* TiBaO<sub>3</sub> (space group Amm2), -1.2% biaxial strain parallel to (001): PBEsol theoretical bandgap 2.1 eV; vs expt.: unstrained TiBaO3 (tetragonal, P4mm): band gap = 3.2 eV
* Ti2CN (space group P4/mmm): PBE density of states within about 0.2 eV of the Fermi energy 0.321 states/eV per atom, ⟨v<sub>F</sub>⟩ 5.928 10⁵ m/s
* β-Mg<sub>3</sub>As<sub>2</sub> (space group P-3m1), +2% biaxial strain parallel to (10-10): GW (G0W0 from PBE) theoretical bandgap 1.3 eV; vs expt.: unstrained Mg3As2 (cubic, Ia-3): band gap = 2.6 eV
* VZr<sub>3</sub>N<sub>4</sub> (space group Pm-3m): PBE a-axis lattice constant 4.521 Å, ρ<sub>calc</sub> 6.841 g/cm3, mean distance to the closest neighbouring atom 2.260 Å, shortest V–X distance (X in the first shell) 2.260 Å, longest V–neighbour distance in the first coordination sphere 2.260 Å